r2SCAN+rVV10 predicts that TiPb₁₅O₁₇ (space group Pmm2, No. 25) has a bulk modulus of 39 GPa.
r2SCAN+rVV10 predicts that InBi₃Te₆ (space group R3m, No. 160) has a bulk modulus of 30 GPa.
r2SCAN predicts that SnNiCu₂O₄ (space group P2/m, No. 10) has a bulk modulus of 148 GPa.
r2SCAN predicts that MgZr2N (space group R-3m) has a bulk modulus of 97 GPa.
r2SCAN+rVV10 predicts that Ca2V2O7 (space group P-1) has a bulk modulus of 75 GPa.
r2SCAN+rVV10 predicts that chalcopyrite CuTlS₂ has a bulk modulus of 68 GPa.
r2SCAN+rVV10 gives In3Se2 (space group R-3m) a bulk modulus of 28 GPa.
r2SCAN gives ScBC (space group P6₃/mmc, No. 194) a bulk modulus of 231 GPa.
r2SCAN predicts that O1-TiLiS₂ has a bulk modulus of 60 GPa.
r2SCAN predicts that Zn₅MnZr₆ (space group P4/mmm, No. 123) has a bulk modulus of 105 GPa.
r2SCAN+rVV10 predicts that ZnBa₃O₄ (space group Pnma, No. 62) has a bulk modulus of 76 GPa.
r2SCAN gives Ga₈SbP₇ (space group F-43m, No. 216) a bulk modulus of 81 GPa.
r2SCAN+rVV10 predicts that BeSiAsP (space group Cc, No. 9) has a bulk modulus of 93 GPa.
r2SCAN predicts that Ru₅Ta (space group P-62m, No. 189) has a bulk modulus of 307 GPa.
r2SCAN predicts that Ru₃Hf₂Y (space group P4/mmm, No. 123) has a bulk modulus of 174 GPa.
r2SCAN+D4 predicts that Y₂SiI₂ (space group R-3m, No. 166) has a bulk modulus of 24 GPa.
r2SCAN gives Ga2AlN3 (space group Imm2) a bulk modulus of 201 GPa.
r2SCAN gives Cu5Zn2Si (space group I4/mmm) a bulk modulus of 147 GPa.
r2SCAN gives IrFeSr₄O₈ (space group Cmmm, No. 65) a bulk modulus of 129 GPa.
r2SCAN predicts that ZnNi₄La₂Si₃ (space group P-4m2, No. 115) has a bulk modulus of 125 GPa.
r2SCAN+rVV10 gives InSbTe2 (space group R3m) a bulk modulus of 26 GPa.
r2SCAN gives Sn₇Rh₁₂Sr₂ (space group P-6, No. 174) a bulk modulus of 140 GPa.
r2SCAN+rVV10 predicts that SnHfO₄ (space group P2/c, No. 13) has a bulk modulus of 199 GPa.
r2SCAN gives Co₄La₈Ba (space group I4/m, No. 87) a bulk modulus of 29 GPa.